DFT results

ordered RuSe₀.₅S₁.₅ (space group P2₁) by HSE06 → calculated VBM–CBM gap 1.49 eV
Ni₄LiO₄F (space group I4/mmm) by r²SCAN+U → magnetic moment per atom 0.00 μ_B/atom